Computed values

When the aluminum chromium fluoride AlCrF6 (P-31c) is calculated with r2SCAN+U, the Al-site V_zz is -0.40 ×10²¹ V/m², the electric field gradient asymmetry η at the aluminum nucleus is 0.00, the Al quadrupolar coupling constant C_Q (absolute value) is 1.43 MHz, the highest zero-field quadrupole resonance frequency of the Al nuclei is 0.430 MHz, the Cr-site V_zz is -0.29 ×10²¹ V/m² and the electric field gradient asymmetry η at the chromium nucleus is 0.00. We ran DFT (r2SCAN) on the strontium silver aluminum fluoride SrAgAlF6 (P-31c) and found that its Al-site V_zz is -0.036 ×10²¹ V/m², its electric field gradient asymmetry η at the aluminum nucleus is 0.00, its Al quadrupolar coupling constant C_Q (absolute value) is 0.126 MHz, its highest zero-field quadrupole resonance frequency of the Al nuclei is 0.038 MHz, its F-site V_zz is 5.79 ×10²¹ V/m² and its electric field gradient asymmetry η at the fluorine nucleus is 0.82. When the calcium gold antimonide Ca3Au2Sb (P-3m1) is calculated with DFT (r2SCAN), the Sb-site V_zz is 4.61 ×10²¹ V/m², the electric field gradient asymmetry η at the antimony nucleus is 0.00, the Sb quadrupolar coupling constant C_Q (absolute value) is 60.5 MHz and the highest zero-field quadrupole resonance frequency of the Sb nuclei is 18.1 MHz. We ran r2SCAN+rVV10 on the cesium rubidium platinum hydride CsRbPtH2 (R3m) and found that its Cs-site V_zz is 4.53 ×10²¹ V/m², its electric field gradient asymmetry η at the cesium nucleus is 0.00, its Cs quadrupolar coupling constant C_Q (absolute value) is 0.376 MHz, its highest zero-field quadrupole resonance frequency of the Cs nuclei is 0.081 MHz, its Rb-site V_zz is 2.00 ×10²¹ V/m² and its electric field gradient asymmetry η at the rubidium nucleus is 0.00.